D0a NbNi3 | DFT (r2SCAN) | resistivity rise at 300 K: 0.38 % per K | resistivity at 77 K: 3.0 μΩ cm | resistivity of 8nm wire along best of three axes at 300 K: 33 μΩ cm | current weighted mean free path at 300 K: 7.0 nm | Drude lifetime at 300 K: 16 fs | electronic thermal conductivity by Wiedemann Franz at 300 K: 30 W/(m K)
hexagonal C40 TiSi2 | DFT (r2SCAN) | resistivity rise at 300 K: 0.42 % per K | resistivity at 77 K: 0.87 μΩ cm | resistivity of 8nm wire along best of three axes at 300 K: 24 μΩ cm | current weighted mean free path at 300 K: 9.7 nm | Drude lifetime at 300 K: 14 fs | electronic thermal conductivity by Wiedemann Franz at 300 K: 54 W/(m K)
Y3MgIn2 (Cmmm, no. 65) | DFT (r2SCAN) | resistivity rise at 300 K: 0.35 % per K | resistivity at 77 K: 6.2 μΩ cm | resistivity of 8nm wire along best of three axes at 300 K: 47 μΩ cm | current weighted mean free path at 300 K: 7.6 nm | Drude lifetime at 300 K: 16 fs | electronic thermal conductivity by Wiedemann Franz at 300 K: 22 W/(m K)
Hf2PdSb3 (P-4m2, no. 115) | PBEsol+SOC | resistivity rise at 300 K: 0.35 % per K | resistivity at 77 K: 8.6 μΩ cm | resistivity of 8nm wire along best of three axes at 300 K: 54 μΩ cm | current weighted mean free path at 300 K: 5.4 nm | Drude lifetime at 300 K: 8.3 fs | electronic thermal conductivity by Wiedemann Franz at 300 K: 17 W/(m K)
Rh3Zn2Sn (P-3m1, no. 164) | PBEsol+SOC | resistivity rise at 300 K: 0.36 % per K | resistivity at 77 K: 0.80 μΩ cm | resistivity of 8nm wire along best of three axes at 300 K: 22 μΩ cm | current weighted mean free path at 300 K: 45 nm | Drude lifetime at 300 K: 50 fs | electronic thermal conductivity by Wiedemann Franz at 300 K: 150 W/(m K)
B2 LuCd | DFT (r2SCAN) | resistivity rise at 300 K: 0.34 % per K | resistivity at 77 K: 3.2 μΩ cm | resistivity of 8nm wire along best of three axes at 300 K: 25 μΩ cm | current weighted mean free path at 300 K: 8.0 nm | Drude lifetime at 300 K: 12 fs | electronic thermal conductivity by Wiedemann Franz at 300 K: 47 W/(m K)
LaPdAu4 (P-6m2, no. 187) | PBEsol+SOC | resistivity rise at 300 K: 0.34 % per K | resistivity at 77 K: 6.6 μΩ cm | resistivity of 8nm wire along best of three axes at 300 K: 29 μΩ cm | current weighted mean free path at 300 K: 6.4 nm | Drude lifetime at 300 K: 11 fs | electronic thermal conductivity by Wiedemann Franz at 300 K: 25 W/(m K)
half-Heusler MgAuSn | DFT (r2SCAN) | resistivity rise at 300 K: 0.35 % per K | resistivity at 77 K: 1.3 μΩ cm | resistivity of 8nm wire along best of three axes at 300 K: 20 μΩ cm | current weighted mean free path at 300 K: 17 nm | Drude lifetime at 300 K: 14 fs | electronic thermal conductivity by Wiedemann Franz at 300 K: 99 W/(m K)
Pr3Ni4Ge4 (Immm, no. 71) | DFT (r2SCAN) | resistivity rise at 300 K: 0.35 % per K | resistivity at 77 K: 9.7 μΩ cm | resistivity of 8nm wire along best of three axes at 300 K: 47 μΩ cm | current weighted mean free path at 300 K: 3.2 nm | Drude lifetime at 300 K: 6.9 fs | electronic thermal conductivity by Wiedemann Franz at 300 K: 14 W/(m K)
Au4Al (P213, no. 198) | DFT (r2SCAN) | resistivity rise at 300 K: 0.34 % per K | resistivity at 77 K: 11 μΩ cm | resistivity of 8nm wire along best of three axes at 300 K: 74 μΩ cm | current weighted mean free path at 300 K: 5.2 nm | Drude lifetime at 300 K: 7.3 fs | electronic thermal conductivity by Wiedemann Franz at 300 K: 15 W/(m K)
Sc3InN2 (P63/mmc) | DFT (r2SCAN) | resistivity rise at 300 K: 0.41 % per K | resistivity at 77 K: 2.3 μΩ cm | resistivity of 8nm wire along best of three axes at 300 K: 22 μΩ cm | current weighted mean free path at 300 K: 9.6 nm | Drude lifetime at 300 K: 16 fs | electronic thermal conductivity by Wiedemann Franz at 300 K: 41 W/(m K)
Li3Pb (Fm-3m, no. 225) | PBEsol+SOC | resistivity rise at 300 K: 0.37 % per K | resistivity at 77 K: 3.6 μΩ cm | resistivity of 8nm wire along best of three axes at 300 K: 36 μΩ cm | current weighted mean free path at 300 K: 7.3 nm | Drude lifetime at 300 K: 9.6 fs | electronic thermal conductivity by Wiedemann Franz at 300 K: 33 W/(m K)
V3AlC2 (P63/mmc) | DFT (r2SCAN) | resistivity rise at 300 K: 0.51 % per K | resistivity at 77 K: 1.1 μΩ cm | resistivity of 8nm wire along best of three axes at 300 K: 29 μΩ cm | current weighted mean free path at 300 K: 6.9 nm | Drude lifetime at 300 K: 18 fs | electronic thermal conductivity by Wiedemann Franz at 300 K: 31 W/(m K)
LaNi2P2 (I4/mmm, no. 139) | DFT (r2SCAN) | resistivity rise at 300 K: 0.36 % per K | resistivity at 77 K: 6.9 μΩ cm | resistivity of 8nm wire along best of three axes at 300 K: 42 μΩ cm | current weighted mean free path at 300 K: 3.2 nm | Drude lifetime at 300 K: 5.9 fs | electronic thermal conductivity by Wiedemann Franz at 300 K: 18 W/(m K)
B1 ZrC | DFT (r2SCAN) | resistivity rise at 300 K: 0.50 % per K | resistivity at 77 K: 0.92 μΩ cm | current weighted mean free path at 300 K: 21 nm | Drude lifetime at 300 K: 26 fs | electronic thermal conductivity by Wiedemann Franz at 300 K: 40 W/(m K) | plasma energy: 3.2 eV
InTi3Se6 (R-3, no. 148) | DFT (r2SCAN) | resistivity rise at 300 K: 0.36 % per K | resistivity at 77 K: 22 μΩ cm | resistivity of 8nm wire along best of three axes at 300 K: 110 μΩ cm | current weighted mean free path at 300 K: 3.0 nm | Drude lifetime at 300 K: 8.5 fs | electronic thermal conductivity by Wiedemann Franz at 300 K: 5.8 W/(m K)